{"compound": "Sr₂BiNbO₆", "space_group": "Pmm2, orthorhombic", "system": "same cell size and shape as Ba₂BiNbO₆", "method": "PBE0@PBE", "calculated direct band gap [eV]": 3.946}